Simulation summary

Y2Cu3Si (yttrium copper silicide) (#25); r2SCAN; square root of the Fermi-surface average of v_F² 5.26 10⁵ m/s; ωp,a 5.67 eV; Drude plasma frequency for E ∥ b 4.03 eV; Drude plasma frequency for E ∥ c 4.45 eV
Lu2H3 (P42/mcm); r2SCAN; bulk modulus K 85 GPa
Hf3Se5 (hafnium selenide) (#157); r²SCAN+D4; V/N 27.7 Å^3/atom
ScPtSi (scandium platinum silicide) (#62); r²SCAN+rVV10; net magnetic moment μ 0.00 Bohr magnetons per atom
AcCdIn2 intermetallic (#62); r2SCAN; shear modulus μ 26 GPa; tensile modulus 68 GPa
Mg3Nb6O11 (P-3m1), (0001) surface; r²SCAN+rVV10 (remark: may be polar); surface energy per unit area 1.83 J/m^2
Co2Si (Pnma), interstitial F; r2SCAN; binding energy Eb of one inserted F atom -1.10 eV; ΔV on adding one F atom 16.1 Å³; net spin moment change of the simulation cell after inserting one fluorine atom 1.83 Bohr magnetons
La5In2 (Ibam); r2SCAN (remark: the magnetic order is undecided); max. atomic moment 0.25 Bohr magnetons; Js 0.00 T; absolute spin polarisation at the Fermi level 0.00 %; energy change from FM to the most stable non-FM ordering -3 meV per magnetic atom
CoTh2N3 (cobalt thorium nitride) (#71); r2SCAN; max. atomic moment 0.40 Bohr magnetons; Js 0.00 T; absolute spin polarisation at the Fermi level 0.00 %; energy change from FM to the most stable non-FM ordering -8 meV per magnetic atom
Hf7SiO16 (P1), Cr on Hf's site; r²SCAN, against HSE06's band edges; donor ionization energy ΔED from the conduction band edge 4.70 eV; defect acceptor level above the valence band edge 2.01 eV; deepest defect energy level (above the VBM or below the CBM, whichever is closer) 2.01 eV
MgZn3Se4 (P-43m); r2SCAN; density ρ 4.71 g/cm3; formation energy ΔEcp relative to the most competing phases 14 meV per atom; cohesive energy of the solid 3.02 eV atom⁻¹
antiperovskite Mn3CuN (Pm-3m); r2SCAN; V/N 12.2 Å^3/atom
Ac3Rh2 intermetallic (#167), (11-23) facet; r2SCAN; electron work function 2.89 eV
Be2Sn2As3P(101) (#5); r2SCAN (remark: on (101), nearest to As and Sn); r2SCAN H2(g) dissociative chemisorption barrier 0.244 eV; ETS(H2 dissociation, r²SCAN) 0.24 eV
CsAu2Bi2 intermetallic (#12), neutral Bi-site vacancy; r²SCAN+rVV10; net magnetic moment of the vacancy supercell relative to the pristine supercell 0.00 Bohr magnetons
CuCrTeO6 (Pc), (100) surface; r²SCAN+U (remark: may be polar); surface energy per unit area 0.92 J/m^2